At the HSE06 level, an oxygen dopant on an arsenic site in orthorhombic SnMgAsP (No. 24) shows a transition level ε(+/0) measured from the VBM of 0.61 eV, a transition level ε(+/0) measured down from the CBM of 1.11 eV, a transition level ε(0/-) measured from the VBM of 0.93 eV and a transition level ε(0/-) measured down from the CBM of 0.78 eV.